Hg5SSeTe3 (Cm, no. 8), point defect Bi_Te (site 3 of 3), site fraction 1/9
functional: HSE06
remark: doubtful: it includes the strain energy of another functional's geometry
substitution energy: 1.43 eV

Ta3V2Mo3 (Immm, no. 71)
functional: HSE06
density of electronic states g(E) within roughly 0.2 eV on either side of the Fermi level: 0.640 states/eV per atom

MoInO4 (P21/c, no. 14), point defect N_O (site 1 of 4), site fraction 1/32
functional: r2SCANh
remark: doubtful
theoretical largest energy gap near the Fermi level: 1.580 eV

CsRb3Cd2Sn2 (Pm, no. 6)
functional: PET-MAD-S 1.6 (machine-learned potential)
G_Hill: 6.05 GPa
Hill-averaged Young's modulus: 15.60 GPa
νH: 0.289

BaLaPt8B2 (P6/mmm, no. 191), neutral point defect V_B, supercell size: 36 atoms, reference: pure elements
functional: r2SCAN+SOC
remark: doubtful: it includes the strain energy of another functional's geometry
energy of formation: 0.96 eV

MgRh2 (Fd-3m, no. 227), point defect Pb_Mg, Pb doping level: 12.5%
functional: r2SCAN
unit-cell edge length a: 7.269 angstrom
average of the 16 shortest interatomic distances from the doping site: 3.080 angstrom
lattice volume change on a per-atom basis: 1.287 %

WAlO4 (Cmmm, no. 65), (010) slab, 6.6 Å thick film
functional: HSE06
electron work function: 5.19 eV

Hf3NbCN2 (Imm2, no. 44), (010) slab, 9.0 Å thick film
functional: GAM
electron work function: 3.08 eV

Pt8Ag (I4/mmm, no. 139), neutral point defect V_Pt (next to 2 Ag and 8 Pt), Pt-rich environment, 27 atoms per supercell
functional: HSE06
remark: doubtful: it includes the strain energy of another functional's geometry
energy of formation: 0.96 eV

Hf2TiInC (P2/m), Na substituting for Hf, 1 in 12
functional: mBEEF
density of electronic states g(E) within roughly 0.4 eV on either side of the Fermi level: 0.595 states/eV per atom

In2AlGaS3Se, two-dimensional structure
functional: TPSS
remark: doubtful: it includes the strain energy of another functional's geometry
alloy formation energy referenced to the corresponding In2Ga2S3Se and In2Al2S3Se sheets: 0.822 meV atom⁻¹

fluorite-type platinum dialuminide, point defect Zn_Al, site fraction 1/16
functional: PBEsol
density of electronic states g(E) within roughly 0.4 eV on either side of the Fermi level: 0.391 states/eV per atom

PbSn2Se2Te (P3m1, no. 156), (11-20) slab, 4.3 Å thick film
functional: PBEsol
ionization potential: 4.74 eV

BaCd2 (Imma, no. 74)
functional: r2SCAN+rVV10+SOC
volume per atom: 30.9 Å³/atom

Rh21Ni2Pt (Immm, no. 71)
functional: PBEsol
theoretical energy gap: 0.00 eV

RhAl8 (I4/mmm, no. 139), (100) slab, 8.4 Å thick film
functional: r2SCAN+SOC
surface energy: 1.07 J m⁻²